DFT-HSE06 predicts that Sb substituting for Te (site 2 of 7) in W4STe7 [Cm] (1 in 14) (remark: doubtful: it includes the strain energy of another functional's geometry) has a substitution energy of 1.33 eV.

SCAN+rVV10 predicts that arsenic on the sulfur site (AsS) (next to 1 Ag, 2 Y and 1 Zr) in YAgZrS<sub>4</sub> [Imma] (sublattice concentration 1/16) (remark: doubtful: it includes the strain energy of another functional's geometry) has a substitution energy of 3.15 eV.

PET-OMat-S (machine-learned potential) gives gallium on the iron site (GaFe) (site 5 of 7) in Fe<sub>11</sub>Co<sub>2</sub>Pt<sub>2</sub>Ni [Pmm2] (sublattice concentration 1/22) a substitution energy of -0.67 eV.

DFT-HSE06 gives bromine on the oxygen site (BrO) (4-fold site) in GdFeO3-type LaTiO<sub>3</sub> (sublattice concentration 1/24) (remark: doubtful: the cell isn't fully relaxed) a substitution energy of 6.66 eV.